Compound	Case	Theory	Remark	Energy barrier for the surface reaction from the adsorbed initial state [eV]	Transition-state energy relative to the gas-phase reactant [eV]
Al(CH$_3$CH(CH$_2$)CH$_3$)2(Me-amd)* → Al(CH$_3$CH(CH$_2$)CH$_3$)(Me-amd)* + CH$_3$CH(CH$_2$)CH$_3$* on the Al/Ru-terminated RuAl(110) surface	Me-amd: N,N'-dimethylacetamidinate	r2SCAN+rVV10//rev-vdW-DF2	the same calculation in rev-vdW-DF2 missed its lab check; the slab's lower magnetic state isn't used	0.53	-2.58
dissociation of cod* into cyclo[CCH$_2$CH$_2$CHCHCH$_2$CH$_2$CH]* and H* on Rh(100)	cod: 1,5-cyclooctadiene	rev-vdW-DF2	this method missed its lab check	0.37	-1.99